{"formula": "single tungsten adatom at a close-packed step of Cu(100)", "xc": "r2SCAN+rVV10", "remark": "the adatom is metastable, as it's lower once it enters or rearranges the surface; functionals disagree on its spin", "energy at the step's foot relative to the terrace [eV]": -0.766}